DFT results

Ta at the Hf position adjacent to Y at the Zr position in ordered Hf0.5Zr0.5O2 in Pc (polar orthorhombic phase, Hf and Zr in alternate (001) planes, charge -1, spin 1/2, about C1 symmetry, nucleus: O with 1 Ta at 2.09 Å, 2 Zr at 2.13 to 2.25 Å and 1 Hf at 2.28 Å, 2.09 Å from the atom with the most spin) was studied in DD-PBE0 on HSE06 geometries, where its ¹⁷O A_iso equals 2.05 MHz, its ¹⁷O anisotropic HFCC A_aniso (A∥ = A_iso + 2A_aniso) equals -2.64 MHz, its CQ(¹⁷O) equals -1.56 MHz and its net spin within the atom's Voronoi cell equals 0.025 electrons.

Hf on Si's site next to interstitial Li in α-quartz SiO2 in P3221 (charge 0, spin 1/2, about C2 symmetry, nucleus: O with 1 Si at 1.60 Å and 1 Hf at 1.94 Å, 1.94 Å from the atom with the most spin, mean of 2 alike) was studied in DD-PBE0 on HSE06 geometries (remark: this charge is never the stable one), where its ¹⁷O A_iso equals -2.63 MHz, its ¹⁷O anisotropic HFCC A_aniso (A∥ = A_iso + 2A_aniso) equals -1.08 MHz, its CQ(¹⁷O) equals -2.75 MHz and its net spin within the atom's Voronoi cell equals 0.040 electrons.

In on Hf's site in HfO2 in Pca21 (charge -2, spin 1/2, about C1 symmetry, nucleus: O with 3 Hf at 2.05 to 2.14 Å, 2.55 Å from the atom with the most spin) was studied in DD-PBE0 on HSE06 geometries (remark: this charge is never the stable one; the electron may be partly the host's own), where its ¹⁷O A_iso equals -66.0 MHz, its ¹⁷O anisotropic HFCC A_aniso (A∥ = A_iso + 2A_aniso) equals -3.90 MHz, its CQ(¹⁷O) equals -0.90 MHz and its net spin within the atom's Voronoi cell equals 0.056 electrons.

Within r²SCAN on HSE06 geometries, Mg at the Al position adjacent to Zr at the Al position in α-alumina in R-3c (charge -1, spin 1/2, about C1 symmetry, nucleus: O with 2 Al at 1.78 to 1.89 Å, 1 Mg at 1.98 Å and 1 Zr at 2.15 Å, 2.15 Å from the atom with the most spin) (remark: in a test radical the isotropic part was over 25% off the all-electron value) is found to have a ¹⁷O A_iso of -9.98 MHz and a ¹⁷O anisotropic HFCC A_aniso (A∥ = A_iso + 2A_aniso) of -3.46 MHz.